Simulation summary

[PET-MAD (a learned potential)] O adsorbed on the Cu/Ni/Cu(111) sandwich structure: adsorption energy of oxygen at a coverage of 1/4 ML = -2.55 eV, adsorption energy of oxygen on increasing the coverage from 1/4 to 1/2 ML = -1.32 eV, differential Ead of O (θ from 1/2 to 1 ML) = 0.329 eV, O–surface stretching frequency at 1/4 ML = 483 cm-1
[HSE06 (CP2K, on relaxed structures)] O hopping along Ge(for Si⁴⁺)-CH2(for O)-Si⁴⁺ in amorphous SiO2 with an oxygen vacancy (across 37: Si-O-Si 147°) at -6.0% strain: ΔE of the hop = -0.961 eV, migration barrier = 0.0047 eV
[PET-MAD (a learned potential)] a (31-40) grain boundary in Ru with C in hole 2 and its tight atom taken out: ΔE_seg per defect = -0.905 eV, grain boundary excess energy = 1.72 J m⁻², excess volume Vex = 0.466 angstrom
[PET-MAD (a learned potential, unrelaxed)] S-doped a-Ti0.50Si0.50/Si contact (wide-cell sample 7, dopant on Si site 1 in plane 3, with 4 Si neighbors): ΔE_seg (bulk reference) = -0.789 eV
[r2SCAN (VASP)] oxygen on Ir(111), after 30 L of O2 at 300 K: ΔE_ads for the last O atoms to adsorb = -1.37 eV, average O adsorption energy = -1.56 eV
[the mean of r2SCAN and BEEF-vdW] O2 on the oxygen-precovered (0001) surface of zirconium (1/4 monolayer O): activation energy for O2 dissociation = 0.00 eV, ΔE for dissociative adsorption of O2 = -11.5 eV, Φ before O2 adsorption = 4.13 eV
[HSE06 + spin-orbit coupling] In_Si at the a-Mo0.33Si0.67/Si contact (plane 2, site 4, 4 Si neighbours, sample 2): ΔE_seg (bulk reference) = -1.39 eV, shift in the Schottky barrier for electrons = 0.0524 eV
[DFT-r2SCAN] silicon contacted by amorphous Ti0.50Si0.50 (wide sample 4) with the Si atom at site 3 of plane 1 (first neighbours: 3 Ti, 3 Si) replaced by Se: dopant-induced volume change ΔV = 0.607 Å^3, energy left over after taking out the dopant atom = 0.00067 eV, magnitude of the residual volume change ΔV_res after dopant removal = 0.44 Å^3
[PET-MAD (a learned potential)] Σ9(221) grain boundary in Mo, second form, with its roomy atom taken out, in a 2-fold cell: ΔE_seg per defect = -0.186 eV, grain boundary excess energy = 2.76 J m⁻², excess volume Vex = 0.380 angstrom
[r2SCAN (our DFT code, free layers: 2, layers: 4)] O/Be(1 ML)/Cu/Be(0001) system subjected to +6.7% strain: adsorption energy of oxygen at a coverage of 1/4 ML = -4.88 eV, adsorption energy of oxygen on increasing the coverage from 1/4 to 1/2 ML = -4.98 eV
[PET-MAD (a learned potential)] a Σ13(134) grain boundary in Cu with B for its roomy atom: ΔE_seg per defect = -1.30 eV, grain boundary excess energy = 0.273 J m⁻², excess volume Vex = 0.368 angstrom
[PET-MAD (a learned potential)] N hopping along Si⁰-Ge(for Si³⁺)-S(for O) at a rough Si(001)/SiO2 interface (entry 19: Si-Si 2.35 Å, Si-O-Si 140°): formation energy E_f relative to the atom in bulk crystalline Si = -0.867 eV, migration barrier = 2.13 eV
[PET-MAD (a learned potential)] Ru (11-24) grain boundary with interstitial S at sites 1 and 2 and substitutional S at the tight site: ΔE_seg per defect = -1.20 eV, grain boundary excess energy = -0.0956 J m⁻², excess volume Vex = 1.22 angstrom
[PET-MAD (a learned potential)] Mo Σ3(111) GB with two O interstitials (sites 2 and 3): ΔE_seg per defect = -2.45 eV, excess volume Vex = 0.806 angstrom
[HSE06 + spin-orbit coupling] Ga substituting for Si on the film side of the interface between Si and amorphous Ti0.50Si0.50 (sample 1, site 5, coordinated by 5 Ti and 3 Si): ΔE_seg (bulk reference) = -1.00 eV, shift in the Schottky barrier for electrons = -0.0451 eV
[DFT-r2SCAN] phosphorus atom replacing germanium at site 4 (atomic plane 3, 4 Si in the first coordination shell) in sample 2 of the junction between Si0.5Ge0.5 and amorphous Ti0.50(Si,Ge)0.50: dopant-induced volume change ΔV = -0.0602 Å^3, energy left over after taking out the dopant atom = 0.00059 eV, magnitude of the residual volume change ΔV_res after dopant removal = 0.12 Å^3
[the mean of r2SCAN and BEEF-vdW] O2 on Ru(0001), with oxygen at 1/2 ML: activation energy for O2 dissociation = 0.00 eV, ΔE for dissociative adsorption of O2 = -3.63 eV, Φ before O2 adsorption = 6.03 eV
[PET-MAD (a learned potential, unrelaxed)] sample 1 of the Si0.5Ge0.5/amorphous Ti0.33(Si,Ge)0.67 junction with the Ge atom at site 4 of plane 1 (first shell: 4 Ge) replaced by S: ΔE_seg (bulk reference) = -0.952 eV
[PET-MAD (a learned potential, unrelaxed)] Se-on-Ge defect in atomic layer 3 (site 5, next to 2 Ge and 2 Si atoms) of the Si0.5Ge0.5/amorphous Ti0.50(Si,Ge)0.50 junction, wide sample 7: ΔE_seg (bulk reference) = -0.578 eV
[a tunnelling model on r2SCAN (VASP, relaxed)] B_Si at the a-Ti0.50Si0.50/Si contact (plane 3, site 4, 4 Si neighbours, sample 14): log10(contact resistivity in ohm-cm²) = -9.10
[r2SCAN (VASP, relaxed)] Se substituting for Si on the film side of the interface between Si and amorphous Ni0.50Si0.50 (sample 3, site 10, coordinated by 7 Ni and 2 Si): ΔE_seg (bulk reference) = -0.198 eV, shift in the Schottky barrier for electrons = -0.0849 eV, dopant-induced volume change ΔV = 8.22 Å^3
[a tunnelling model on r2SCAN (VASP, relaxed)] As substituting for Si in atomic plane 4 of the interface between amorphous Ti0.50(Si,Ge)0.50 and Si0.5Ge0.5 (site 2, coordinated by 3 Ge and 1 Si, sample 2): log10(contact resistivity in ohm-cm²) = -9.49
[PET-MAD (a learned potential)] O_ads on Ru(0001) covered with one monolayer of Zn (strain = +3%): adsorption energy of oxygen at a coverage of 1/4 ML = -3.37 eV, adsorption energy of oxygen on increasing the coverage from 1/4 to 1/2 ML = -2.93 eV, differential Ead of O (θ from 1/2 to 1 ML) = -0.848 eV, O–surface stretching frequency at 1/4 ML = 403 cm-1
[DFT-r2SCAN] Sb_Si at the a-Ti0.50Si0.50/Si contact (plane 2, site 2, 4 Si neighbours, sample 10): dopant-induced volume change ΔV = 7.43 Å^3, energy left over after taking out the dopant atom = 0.00071 eV, magnitude of the residual volume change ΔV_res after dopant removal = 0.022 Å^3
[HSE06 (CP2K, on a learned potential's structure)] Si hopping along Si⁰-Si³⁺-O at a Si(001)/SiO2 interface, model A (entry 1: Si-Si 2.39 Å, Si-O-Si 118°) at +4.2% strain: ΔE of the hop = 1.95 eV, migration barrier = 2.42 eV
[r2SCAN (our DFT code, on a learned potential's structure)] O-doped Ru (10-11) GB (interstitial site 1): specific resistance = 0.8087 fΩ m²
[HSE06 (VASP)] O_ads on Pt(111) covered with one monolayer of Pd (strain = +2%): adsorption energy of oxygen at a coverage of 1/4 ML = -1.34 eV, ΔWF at 1/4 ML coverage = 0.67 eV
[PET-MAD (a learned potential)] O migration along the O–Si⁴⁺–O path at the Si(001)/SiO2 interface in the +1 charge state under -1.5% strain (model B, around site 15, Si–O–Si angles 143° and 135°): ΔE of the hop = 0.524 eV, migration barrier = 0.524 eV
[r2SCAN (VASP, relaxed, spin orbit: False)] In for Si in plane 3 (site 2, with 2 Ge and 2 Si as neighbours) at a contact of amorphous Ti0.50(Si,Ge)0.50 on Si0.5Ge0.5, sample 9: ΔE_seg (bulk reference) = -0.673 eV, shift in the Schottky barrier for electrons = 0.502 eV, dopant-induced volume change ΔV = 2.40 Å^3
[PET-MAD (a learned potential)] B hopping along Si²⁺-O-Si³⁺ at a Si(001)/SiO2 interface, model A (across 20: Si-O-Si 147°) with charge +1: energy of formation relative to the atom in the silicon crystal and an identically charged host = 2.24 eV, migration barrier = 0.932 eV
[r2SCAN (VASP, on a learned potential's structure, spin orbit: False)] Tl hopping along O-Si⁴⁺-CH2(for O) at a Si(110)/SiO2 interface, model A (around 29: Si-O-Si 143° and 157°) at -1.2% strain: formation energy E_f relative to the atom in bulk crystalline Si = -1.55 eV, ΔE of the hop = 4.27 eV
[r2SCAN (our DFT code, on a learned potential's structure, mesh ang: 32)] Σ11(113) rhodium grain boundary co-doped with interstitial boron (site 1) and interstitial hydrogen (site 2): ΔE_seg per defect = -0.374 eV, grain boundary excess energy = -0.508 J m⁻²